Calculated properties

[r2SCAN+U] calcium vanadium oxide CaV4O9 (P4/n): shear modulus = 47 GPa, Young's modulus = 113 GPa
[DFT-HSE06] KIn3Cr2V2Cl12 (C2): calculated band gap = 2.65 eV
[DFT-r2SCAN] CsTi2As2O (I4/mcm): shear modulus = 33 GPa, Young's modulus = 83 GPa
[r2SCAN+U+rVV10] Mn2(SeO3)3(SeO4) (P-3): largest atomic moment = 2.69 μB, magnetisation = 0.00 T, lead of parallel spins over the best other order = -5 meV per magnetic atom
[r2SCAN+rVV10] thallium indium selenide Tl2InSe3 (Ibam): formation energy = -0.57 eV per atom
[DFT-r2SCAN] palladium hafnium oxide PdHf15O32 (P1): net magnetic moment = 0.00 μB per atom
[DFT-r2SCAN] hafnium indium nitride Hf2In2N (P6_3/mmc): bulk modulus = 120 GPa
[r2SCAN+rVV10] Ir2AsP3 (P21): bulk modulus = 201 GPa
[r2SCAN+rVV10] ZrCl3 (C2/m): elongation of the equilibrium shape = 1.11, flatness of the equilibrium shape = 3.23, share of the equilibrium shape on its main form of face = 53 %, mean surface energy of the equilibrium shape = 0.21 J/m², formation energy of a 5 nm particle = -2.058 eV per atom, sphericity of the equilibrium shape = 0.74
[DFT-r2SCAN] nickel gallium germanide Ni3Ga3Ge2 (R3m): formation energy = -0.29 eV per atom
[r2SCAN+rVV10] monoclinic silver telluride: shear modulus = 13 GPa, Young's modulus = 36 GPa
[DFT-r2SCAN] AgPt2O6 (P42/mnm), (110) surface: work function = 7.03 eV
[DFT-r2SCAN] SrAg2SiS4 (I222): electronic permittivity by r2SCAN = 5.84
[DFT-PBEsol] intermetallic TiTaCo (I4mm), (213) surface plane: surface energy = 2.72 J/m²
[DFT-r2SCAN] ordered Sc2Mg0.5Zn0.5Cu2 (P4/m): volume = 17.1 Å³ per atom
[DFT-r2SCAN] tungsten ruthenium nitride W2RuN (P6_3/mmc), (20-21) surface plane (remark: perhaps lowered by a distortion): surface energy = 2.39 J/m²
[DFT-r2SCAN] copper cadmium indium sulfide CuCd3InS5 (C2), neutral missing copper atom (v_Cu), Cu-rich: formation energy = 0.92 eV
[DFT-r2SCAN] MgTi2ON2 (P4/nmm): shear modulus = 173 GPa, Young's modulus = 417 GPa
[DFT-r2SCAN] Nb2AlC MAX phase: bulk modulus = 186 GPa [expt.: bulk modulus 209 GPa (MAX phase)]
[DFT (LDA)] intermetallic V2Re (I4/mmm): shear modulus = 133 GPa, Young's modulus = 345 GPa
[DFT-HSE06] calcium aluminum vanadium oxide Ca5Al6V4O24 (I4_122): static dielectric constant = 10.6
[HSEsol] KSrBiMoO6 (Pna2_1): formation energy = -2.10 eV per atom
[r2SCAN+rVV10] MgBeSiC2 (P3m1), (11-20) surface, against: water (remark: a learned potential puts a cut that couldn't be used 0.66 J/m² lower): semilocal ionisation energy = 4.46 eV, semilocal electron affinity = 2.79 eV
[r2SCAN+D4] Al2HfS4 (P63/mmc): density = 4.24 g/cm³, energy above competing phases = 63 meV/atom, states at Fermi level = 0.09 per eV per atom
[r2SCAN+rVV10] Sr6Ru3O14 (P3): bulk modulus = 55 GPa
[DFT-r2SCAN] iron trigallide (P4_2/mnm): bulk modulus = 118 GPa
[DFT-HSE06] strontium calcium copper hydride SrCaCuH5 (Ama2): calculated least direct gap = 3.54 eV, calculated band gap with spin-orbit coupling = 2.85 eV
[r2SCAN+rVV10] Cu3TaTe2Se2 (F-43m), (100) surface plane: surface energy = 0.59 J/m²
[DFT-r2SCAN] WNi6Sn (P-3m1): shear modulus = 85 GPa, Young's modulus = 226 GPa
[DFT-r2SCAN] chromium vanadium nitride CrVN2 (P6_3/mmc): volume = 8.7 Å³ per atom
[r2SCAN+U] sodium lanthanum cobalt oxide NaLaCo2O5 (P2_1/m): density = 5.91 g/cm³, energy above competing phases = 30 meV/atom
[DFT-r2SCAN] Pa4N5Te3 (P4/nmm): density = 9.15 g/cm³, energy above competing phases = -4 meV/atom, cohesive energy = 6.42 eV/atom, states at Fermi level = 0.36 per eV per atom